compound & space group & theory & result \\
\hline
MgTe & P6$_{4}$22, no. 181 & a learned potential, harmonic, on a structure that the potential relaxed and DFT didn't & frequency of the softest zone-centre optic mode with a machine-learning interatomic potential (negative when imaginary) 22 cm-1; maximum phonon frequency at Γ from a machine-learned interatomic potential (no NAC) 308 cm-1; MLIP-predicted frequency of the softest cell-doubling mode (negative for an unstable mode) 17 cm-1; most negative phonon frequency (MLIP, 0 if no imaginary modes) 0 cm-1; maximum phonon frequency (machine-learning potential) 312 cm-1; MLIP-predicted mean phonon wavenumber 152 cm-1 \\
ZnGa2ON2 & P3m1 & DFT-HSE06 & net spin moment 0.00 μB per atom \\